{"formula": "tetragonal ordered Hf0.5Zr0.5Ag", "sg": "P4mm, #99", "case": "(110) facet, slab thickness = 7.3 Å", "xc": "v2-sregTM", "electronic density of states near the Fermi level (within about 0.2 eV) [states/eV per atom]": 0.901}
{"formula": "tetragonal VNi", "sg": "P4/nmm, #129", "case": "(001) facet, slab thickness = 10.8 Å", "xc": "WC", "electronic density of states near the Fermi level (within about 0.2 eV) [states/eV per atom]": 1.029, "spin polarization around the Fermi energy [%]": 23.58, "largest on-site spin moment [μB]": 1.786}